Calculated properties

According to r2SCAN+rVV10, tetragonal (P42/nmc) HfO2:Ba with Ba at a cation-site fraction of 6.25% and compensating V_O at an O-site fraction of 3.12% (clamped to the polar phase's (001) plane at -2% biaxial strain, in its own lowest orientation, one quasi-random Hf30Ba2O62 cell) (remark: not checked against measurements; the tetragonal cell is distorted, and is tetragonal only on average) has a shortest axis of the pseudocubic unit cell of 4.913 Å, an intermediate axis length of the pseudocubic unit cell of 5.173 Å and a largest of the three pseudocubic cell lengths of 5.239 Å.